Computed values

Within PET-OMAD-S (machine-learned potential), α-LaB₃O₆ (+2.4% equibiaxial strain in (001)) is found to have a strain energy Es of 2.145 meV/atom and a mean biaxial stress (tension positive) of 0.734 GPa.
Within PBE+D4, Al2SeS in P-6m2 is found to have an electron band mass of 0.81 m0.
D022 NbPd₃ (+1.6% equibiaxial strain in (100), other strain components zero) was studied in vdW-DF-C09, where its mean density of states in a window of roughly ±0.2 eV centred on EF equals 0.507 states/eV per atom and its average electron speed at the Fermi level equals 4.416 10⁵ m/s.
Fe₃Ag₃Sb₂ in #99 was studied in r2SCAN, where its magnetic moment equals 1.0 μ_B/atom.